Computed values

gas-phase reaction TaCl3(OH)2 → TaCl3(OH) + OH by a collision-limit estimate on ωB97M(2)//PBE0-D3(BJ) (remark: not checked against measurements) -> upper bound on log10(k∞/s⁻¹) at 200 °C -30.0, upper bound on log10(k∞/s⁻¹) at 300 °C -21.5, upper bound on log10(k∞/s⁻¹) at 400 °C -15.6
parallel bilayer of SnSe2 on ZrSe2 in AbC CaB stacking, sites lettered from the bottom, anions in capitals, strained to a common lattice by HSE06-D3(BJ) on r2SCAN+rVV10 geometries (remark: not checked against measurements; sensitive to the layer spacing, which this method didn't relax) -> ΔE<sub>stack</sub> vs. AbC AbC 138.76 meV per unit cell
amorphous HfO<sub>2</sub> with 6.7 OH/nm², reaction O-H* + Ti(NMe2)4 → O-Ti(NMe2)3* + HNMe2 (Ti(NMe2)4 = tetrakis(dimethylamido)titanium), 1.19 nm² cell by ωB97M-V//r2SCAN+rVV10 (remark: r2SCAN+rVV10 missed its lab check on barriers; includes a rearrangement of the surface; one patch of a glass that a learned potential made; other bonds change too) -> activation barrier relative to the adsorbed state 0.22 eV
Mo(110) (clean surface), reaction NMe3 → C3H8N* + H* (by C-H scission; NMe3 = trimethylamine), 1.12 nm² cell by optB88-vdW//r2SCAN+rVV10 (remark: r2SCAN+rVV10 missed its lab check on barriers) -> activation barrier relative to the adsorbed state 0.67 eV, apparent barrier (transition state vs. separated reactants) -0.56 eV